Ti₈CN₂ [C2/m] by r²SCAN (remark: metallic, and in good metals electrons carry most of the heat) → ratio of bulk modulus to shear modulus 1.74, vl 7.93 km/s, transverse speed of sound 4.52 km/s, mean acoustic wave velocity 5.03 km/s, Debye temperature 627 K, κL,min 1.7 W/m·K
Y₅Pt₂ [C2/c] by r²SCAN (remark: metallic, and in good metals electrons carry most of the heat) → ratio of bulk modulus to shear modulus 3.32, vl 3.53 km/s, transverse speed of sound 1.63 km/s, mean acoustic wave velocity 1.84 km/s, Debye temperature 182 K, κL,min 0.42 W/m·K
CoSi [P21/c] by r²SCAN (remark: metallic, and in good metals electrons carry most of the heat) → ratio of bulk modulus to shear modulus 1.77, vl 7.79 km/s, transverse speed of sound 4.43 km/s, mean acoustic wave velocity 4.92 km/s, Debye temperature 668 K, κL,min 1.9 W/m·K [measured: CoSi (P213): Debye temperature 510 K (calorimetric)]
La₆IrGa₂ [Amm2] by r²SCAN (remark: metallic, and in good metals electrons carry most of the heat) → ratio of bulk modulus to shear modulus 3.37, vl 3.10 km/s, transverse speed of sound 1.43 km/s, mean acoustic wave velocity 1.61 km/s, Debye temperature 155 K, κL,min 0.35 W/m·K